Simulation summary

In2AuSe (space group Cmc21) | r²SCAN+rVV10 | heat of formation -0.41 eV per atom
Cu6LuO8I (space group Fm-3m) | r²SCAN | heat of formation -1.23 eV per atom
potassium hexabromohafnate (space group P21/c) | r²SCAN+rVV10 | heat of formation -1.83 eV per atom
La3Rh2Pt2Ge4 (space group Immm) | r²SCAN | heat of formation -1.11 eV per atom
CuRh2Sc4 (space group R-3m) | r²SCAN | heat of formation -0.66 eV per atom
Pt6RhMo2 (space group C2/m) | r²SCAN | heat of formation -0.29 eV per atom
OsCoRaO6 (space group P312) | r²SCAN+U | heat of formation -1.68 eV per atom
Sn2CaP2 (space group P63/mmc) | r²SCAN+rVV10 | heat of formation -0.55 eV per atom
KNa2MnCl6 (space group P1) | r²SCAN+U+rVV10 | heat of formation -1.75 eV per atom
ZnAuNb (space group P4/nmm) | r²SCAN | heat of formation -0.14 eV per atom
GaPtFeMn (space group Imm2) | r²SCAN | heat of formation -0.37 eV per atom
AgTeO3 (space group P21/c) | r²SCAN | heat of formation -0.80 eV per atom
C14H12N2O (space group P-1) | r²SCAN+rVV10 | heat of formation -0.05 eV per atom
Hf2NbRh (space group P4/mmm) | r²SCAN | heat of formation -0.40 eV per atom
LaIrGa4 (space group Cmcm) | r²SCAN | heat of formation -0.67 eV per atom
Tc2La2Br (space group P63/mmc) | r²SCAN+rVV10 | heat of formation -0.74 eV per atom
C16H14CdN4O2Se2 (space group P21/c) | r²SCAN+rVV10 | heat of formation -0.08 eV per atom
LaCo3Ga2 (space group P6/mmm) | r²SCAN | heat of formation -0.25 eV per atom
NpCsCl6 (space group R-3m) | r²SCAN+U | heat of formation -1.92 eV per atom
C7H9NO2S (space group P1) | r²SCAN+rVV10 | heat of formation -0.25 eV per atom
Ca2AgNpO6 (space group C2/m) | r²SCAN | heat of formation -2.62 eV per atom
SnAuSr (space group P-6m2) | r²SCAN | heat of formation -0.79 eV per atom
SnPaNa2Se4 (space group P2/m) | r²SCAN+rVV10 | heat of formation -1.26 eV per atom
C6H12F6N2OSi (space group P21) | r²SCAN+rVV10 | heat of formation -1.10 eV per atom
Zn2FeZr6 (space group P-62m) | r²SCAN | heat of formation -0.12 eV per atom
GaCu4Ca (space group P-6m2) | r²SCAN | heat of formation -0.21 eV per atom
Y2Cu2Zn (space group P4/mbm) | r²SCAN | heat of formation -0.26 eV per atom
Al4Co5V (space group P4/mmm) | r²SCAN | heat of formation -0.46 eV per atom
In2BaAs2 (space group R-3m) | r²SCAN+rVV10 | heat of formation -0.80 eV per atom
SnZn3Ni4 (space group I4/mmm) | r²SCAN | heat of formation -0.19 eV per atom
Zn3Nb3N (space group Fd-3m) | r²SCAN | heat of formation -0.61 eV per atom
SrZrP2O8 (space group P-3m1) | r²SCAN | heat of formation -3.04 eV per atom